Calculated properties

crystal & space group & theory & remark & result \\
\hline
AlIn4N2Sb3 & R3m, #160 & DFT-LDA & doubtful: it includes the strain energy of another functional's geometry & E_form 0.11 eV/atom \\
BiBaK & F-43m, #216 & DFT (PBEsol) & doubtful & orientationally averaged electronic relative permittivity εr,∞ 6.865; mean long-wavelength refractive index 2.620 \\